Simulation summary

Calculations on Gd3CdAlS7 (space group P63) with r2SCAN meta-GGA yield an elastic stiffness C11 of 101 GPa, an elastic stiffness C12 of 32.5 GPa, an elastic stiffness C13 of 42.9 GPa, an elastic stiffness C33 of 94.2 GPa and an elastic stiffness C44 of 37.9 GPa.
With r2SCAN+rVV10, we obtain for PdC10N2H10I2 (space group C2/m) an elastic stiffness C46 of -4.0 GPa.
With r2SCAN meta-GGA, we obtain for Ni13Ga9 (space group C2/m) an elastic stiffness C46 of 11.7 GPa.
Calculations on antiperovskite Ti3InN with r2SCAN meta-GGA yield an elastic stiffness C11 of 251 GPa, an elastic stiffness C12 of 106 GPa and an elastic stiffness C44 of 66.0 GPa.